DFT results

Cs₂KCr₃Te₆ [C2/m]; r2SCAN+rVV10; hole conductivity effective mass (directional harmonic mean): 0.399 m_0; maximum local spin moment: 3.401 μ_B
half-Heusler TiIrAs [F-43m]; r2SCAN+SOC; hole conductivity effective mass (directional harmonic mean): 0.365 m_0
CsRhS₂ [C2/m]; PBEsol (remark: doubtful); hole conductivity effective mass (directional harmonic mean): 0.964 m_0
Ba₄Ca₂SnGeTe₈ [C2/m]; PBEsol (remark: doubtful); hole conductivity effective mass (directional harmonic mean): 0.695 m_0
Ag₂CdSnTe₃Se [Cm]; mBJ; hole conductivity effective mass (directional harmonic mean): 0.249 m_0; median ħω of optical transitions: 3.996 eV
In₂PbF₄ [I4/mmm]; rVV10; hole conductivity effective mass (directional harmonic mean): 1.961 m_0; shear modulus (VRH average): 14.72 GPa; Young's modulus (Voigt–Reuss–Hill average): 37.66 GPa; elastic constant C11: 50.64 GPa; elastic constant C12: 31.42 GPa
InSiS3 [C2/m], sheet, 2 layers; rev-vdW-DF2 (remark: doubtful); hole conductivity effective mass (directional harmonic mean): 0.854 m_0
NbTeSeI₂ [C2/m]; rev-vdW-DF2; hole conductivity effective mass (directional harmonic mean): 1.129 m_0
HfTiSnS₆ [R3], nanosheet, 1L; rVV10; hole conductivity effective mass (directional harmonic mean): 0.274 m_0
Ca₃Hf₂SnN₆ [C2/m]; r2SCAN; hole conductivity effective mass (directional harmonic mean): 0.469 m_0; shear modulus (VRH average): 122.3 GPa; Young's modulus (Voigt–Reuss–Hill average): 297.0 GPa; mixing enthalpy with respect to R3̄m CaHfN₂ and R3̄m CaSnN₂: 42.16 meV per atom; VRH Poisson's ratio: 0.214; longitudinal wave velocity of the polycrystalline aggregate: 6.834 km s⁻¹
Pb₄TeSO₁₀ [Cm]; AM05; hole conductivity effective mass (directional harmonic mean): 1.812 m_0
RbAgZnS2 [Cmme]; PBEsol; hole conductivity effective mass (directional harmonic mean): 0.576 m_0
VTe₂H [R3m], nanosheet, 2-layer-thick film; r2SCAN+D3(BJ); hole conductivity effective mass (directional harmonic mean): 0.356 m_0
CsZnAs [C2/m]; TM (remark: doubtful); hole conductivity effective mass (directional harmonic mean): 0.307 m_0
Cs₃SbTe₃ [R3m]; r2SCAN; hole conductivity effective mass (directional harmonic mean): 1.195 m_0
Zn₃CdSTe₃ [R3m]; r2SCAN; hole conductivity effective mass (directional harmonic mean): 0.259 m_0; mixing enthalpy with respect to P4̄3m Cd₄STe₃ and P4̄3m Zn₄STe₃: 12.14 meV per atom
HfZr₃Pt₄Ga₂Bi₂ [C2]; r2SCAN; hole conductivity effective mass (directional harmonic mean): 0.420 m_0; mixing enthalpy with respect to I4̄2d Zr₂Pt₂GaBi and I4̄2d Hf₂Pt₂GaBi: -0.316 meV per atom
BaSrSI₂ [P1]; rVV10; hole conductivity effective mass (directional harmonic mean): 0.676 m_0; mixing enthalpy with respect to R3̄m Sr₂SI₂ and R3̄m Ba₂SI₂: 6.267 meV per atom
CuI₂Cl [P2₁/m]; r2SCAN; hole conductivity effective mass (directional harmonic mean): 1.625 m_0; shear modulus (VRH average): 10.16 GPa; Young's modulus (Voigt–Reuss–Hill average): 26.14 GPa; VRH Poisson's ratio: 0.286; longitudinal wave velocity of the polycrystalline aggregate: 2.664 km s⁻¹; transverse acoustic velocity vT in polycrystalline form: 1.458 km s⁻¹
Sr₂AuN [R3m]; r2SCAN; hole conductivity effective mass (directional harmonic mean): 2.957 m_0
ZnIn4P4S [R3m]; SCAN+rVV10; hole conductivity effective mass (directional harmonic mean): 0.210 m_0
MgHfN₂ [P3m1]; r2SCAN (remark: doubtful); hole conductivity effective mass (directional harmonic mean): 0.529 m_0
RbLiH2Br4 [I222]; AM05; hole conductivity effective mass (directional harmonic mean): 1.402 m_0
β-NaS; PBEsol+D3; hole conductivity effective mass (directional harmonic mean): 0.871 m_0
Pb₄S₂SeTe [C2/m]; LDA (remark: doubtful); hole conductivity effective mass (directional harmonic mean): 0.128 m_0
Al₄PAsSb₂ [P3m1]; PBEsol; hole conductivity effective mass (directional harmonic mean): 0.262 m_0; shear modulus (VRH average): 32.71 GPa; Young's modulus (Voigt–Reuss–Hill average): 83.72 GPa; elastic constant C11: 110.8 GPa; elastic constant C12: 42.34 GPa
Li₂ZnSiSeSTe₂ [P1]; SOGGA; hole conductivity effective mass (directional harmonic mean): 0.834 m_0; largest normal-mode wavenumber at the simulation cell's Brillouin-zone center: 482.2 cm⁻¹; mixing enthalpy with respect to C2 Li₂ZnSiSe₂Te₂ and C2 Li₂ZnSiS₂Te₂: 1.322 meV per atom
SiSbSe₃ [R3̄], nanosheet, 2-layer-thick film; PBEsol+D3; hole conductivity effective mass (directional harmonic mean): 0.743 m_0
Pb2CdS3 [Imm2]; LDA; hole conductivity effective mass (directional harmonic mean): 0.529 m_0
SiSe [Cmc2₁], nanosheet, 1L; vdW-DF-cx; hole conductivity effective mass (directional harmonic mean): 1.905 m_0
InGa₃P₃Sb [P3m1]; HSE06 (remark: doubtful: the gap is so narrow that the bands may be inverted); hole conductivity effective mass (directional harmonic mean): 0.192 m_0
Cs2PoCl2Br4 [I4/mmm]; r2SCAN+SOC; hole conductivity effective mass (directional harmonic mean): 1.954 m_0